{"compound": "Ba2SrCd6N6", "space_group": "#162", "method": "PET-MAD-S 1.6 (machine-learned potential)", "ΔE_f [eV/atom]": -0.1}
{"compound": "Sc4FeBi", "space_group": "C2/c", "method": "optB88-vdW", "remark": "doubtful: it includes the strain energy of another functional's geometry", "ΔE_f [eV/atom]": -0.4}
{"compound": "RuCoNi2", "space_group": "#187", "method": "PET-OMat-S (machine-learned potential)", "ΔE_f [eV/atom]": 0.1}
{"compound": "SmTl3", "space_group": "#221", "measured": "formation enthalpy = -37.91 kcal/mol (AuCu3 type, 298 K, DTA)", "method": "SevenNet-l3i5 (machine-learned potential)", "ΔE_f [eV/atom]": -0.3}
{"compound": "LiAlSiGeO6", "space_group": "#3", "method": "r²SCAN+D3(BJ)", "remark": "doubtful: it includes the strain energy of another functional's geometry", "ΔE_f [eV/atom]": -2.6}
{"compound": "ordered Sn0.4Ge0.6Te", "space_group": "#160", "method": "LDA", "ΔE_f [eV/atom]": -0.2}
{"compound": "Ti3Nb3Pt2", "space_group": "#155", "method": "GGA-PBEsol", "ΔE_f [eV/atom]": -0.6}
{"compound": "Sc4PdGa3", "space_group": "#123", "method": "GGA-PBEsol", "ΔE_f [eV/atom]": -0.7}